{"formula": "one Hf atom on free-standing monolayer h-BN with a single B vacancy whose 3 rim atoms are replaced by O", "case": "at the saddle point for penetration through the sheet", "xc": "r2SCAN+rVV10", "d_min(Hf–N) [angstrom]": 2.52, "energy cost of deforming the sheet [eV]": 7.54}
{"formula": "gaseous Hf(NMe2)4(CO)", "xc": "PBE0-D3(BJ)", "closest Hf-N separation between the central atom and its ligands [angstrom]": 2.045, "largest Hf-N separation between central Hf and a ligand N [angstrom]": 2.059, "Hf-L bond length (L bound through C) [angstrom]": 2.548, "intrinsic atomic orbital charge on the central Hf [e]": 1.30, "q(Hf) of the central atom from Bader analysis [e]": 2.46}
{"formula": "gaseous Hf(NMe2)3(O2CH)", "xc": "PBE0-D3(BJ)", "closest Hf-N separation between the central atom and its ligands [angstrom]": 2.010, "largest Hf-N separation between central Hf and a ligand N [angstrom]": 2.028, "closest Hf-O separation between the central atom and its ligands [angstrom]": 2.247, "largest Hf-O separation between central Hf and a ligand O [angstrom]": 2.310, "intrinsic atomic orbital charge on the central Hf [e]": 1.43, "q(Hf) of the central atom from Bader analysis [e]": 2.50}
{"formula": "gaseous Hf(NMe2)3(OiPr)⁺", "case": "doublet, cation of: tris(dimethylamido)(isopropoxo)hafnium", "xc": "ωB97X-D3(BJ)", "shortest distance from the central hafnium atom to a ligand nitrogen atom [angstrom]": 2.000, "maximum centre-to-ligand Hf–N distance [angstrom]": 2.244, "distance between the hafnium and oxygen atoms [angstrom]": 1.904, "θ_min(N–Hf–N) [°]": 100, "largest ∠N–Hf–N [°]": 115, "smallest angle subtended at hafnium by its nitrogen and oxygen neighbours [°]": 105}
{"formula": "gaseous Hf(NMe2)4(NH3)", "xc": "PBE0-D3(BJ)", "closest Hf-N separation between the central atom and its ligands [angstrom]": 2.055, "largest Hf-N separation between central Hf and a ligand N [angstrom]": 2.517, "intrinsic atomic orbital charge on the central Hf [e]": 1.36, "q(Hf) of the central atom from Bader analysis [e]": 2.49}